Simulation summary

additional H atom in a-Ta75Si25, in one simulation cell, at the energetically most favorable site, 1.96, 1.97, 1.98 and 2.09 Å from neighboring Ta atoms
functional: r2SCAN
remark: a learned potential made the glass
H vibrational frequency (frozen host, lowest of three modes): 970 cm^-1
ν_2 of H (fixed host, ν_1 ≤ ν_2 ≤ ν_3): 1207 cm^-1
vibration frequency of the stiffest of the three hydrogen modes in a static host: 1271 cm^-1

the transition state for diffusion of H into the ferromagnetic Co(0001) surface, the most weakly bound atom of an adsorbed layer of 10.5 H atoms/nm² (5 per cell), with the others left on the surface, between its most stable site on the surface and that up to 2.15 Å deep
functional: rev-vdW-DF2
lower frequency of the two H modes orthogonal to the reaction coordinate in a rigid host: 1687 cm^-1
ν_⊥(H) (higher of two modes perpendicular to the path, fixed host): 1730 cm^-1